Simulation summary

compound  system  functional  remark  result
amorphous ZrO2 on amorphous Al2O3  Zr atom (bonded to 7 O at 1.99 to 2.35 Å; 2.0 Å from the defect's centre; 2.4 Å into the amorphous ZrO2 from the interface) at an O vacancy (charge +2; 4.2 Å into the amorphous ZrO2 from the interface) in a stack  r2SCAN ΔSCF on HSE06 geometries  atoms' shifts narrowly missed their lab check; one small model of the interface; includes a wider rearrangement of the stack; atoms move off their sites  ΔBE(Zr 3d) vs. the interior mean of defect-free amorphous ZrO2 0.58 eV
all-amorphous Hf0.5Zr0.5O2-on-SiO2 stack  Zr atom (bonded to 5 O at 1.94 to 2.16 Å; 2.0 Å from the defect's centre; 1.3 Å into the amorphous Hf0.5Zr0.5O2 from the interface) at an O vacancy (charge +2; 0.3 Å into the amorphous Hf0.5Zr0.5O2 from the interface) in a stack  PBEsol ΔSCF on HSE06 geometries  atoms' shifts narrowly missed their lab check; one small model of the interface; includes a wider rearrangement of the stack; atoms move off their sites  ΔEB(Zr 3d) relative to the same atom in the defect-free system 0.97 eV; Zr 3d core-level shift in the initial-state approximation, with respect to the same atom in the absence of the defect 1.08 eV; final-state contribution to the Zr 3d core-level shift relative to the same atom without the defect -0.11 eV